First-principles data

MoO2 (Pa-3, cubic), at the lattice parameters of RuO2 | r²SCAN | average nearest-neighbor distance ⟨dNN⟩ 1.982 Å | mean distance between the molybdenum site and the 6 closest atoms 1.982 Å
ordered InAs0.375Sb0.625 (C222, orthorhombic), [100] axis strained by -2.4%, remaining dimensions unchanged | r²SCAN | average nearest-neighbor distance ⟨dNN⟩ 2.917 Å | d_min(As–first shell) 2.802 Å | distance from As to its farthest first-shell neighbor 3.139 Å